First-principles data

Calculations on orthorhombic Cd4SeTe3 (Pmm2, no. 25) (ε_biax = -3% in the (100) plane) with r2SCAN yield a longest Te bond length in the first coordination shell of 2.813 Å and a lattice strain Δd/d_0 of the (100) planes of 3.046 %.

Calculations on trigonal Pd2CoNi (P3m1, no. 156) with AM05 yield a net spin moment of 0.8 μ_B/atom.

With r2SCAN+SOC, we obtain for cubic ScRuCd2 (Fm-3m, no. 225) (fixed ScRuGa2 cell) an electronic density of states near the Fermi level (within about 0.2 eV) of 0.935 states/eV per atom and a Fermi velocity averaged over the Fermi surface of 3.673 10⁵ m/s.

With PBE, we obtain for rhombohedral Ti3Ta2Nb2N7 (R3m, no. 160) (external pressure of 12 GPa) a lattice parameter a of 3.020 Å, a length of lattice vector c of 52.74 Å, a density of 9.438 g/cm³, a ⟨d_NN⟩ of 2.133 Å, a distance from niobium to the closest atom in its first coordination shell of 2.174 Å and a longest Nb bond length in the first coordination shell of 2.210 Å.

Calculations on protoenstatite (magnesium metasilicate) (ε_biax = +1.2% in the (001) plane) with LDA yield an electron effective mass m* of 0.43 m_e.

With LDA, we obtain for GaAlSb2 (Pmn21) an electron effective mass m* of 0.15 m_e.

Calculations on hexagonal CoPt2Cu (P-6m2, no. 187) with PET-OMat-S (machine-learned potential) yield a lowest optical-branch frequency at the BZ center (negative for an imaginary mode) of 54.47 cm^-1.

With LDA, we obtain for tetragonal Hf4CrN5 (I4/m, no. 87) (remark: doubtful: it includes the strain energy of another functional's geometry) a formation energy per atom of -1.8 eV atom⁻¹.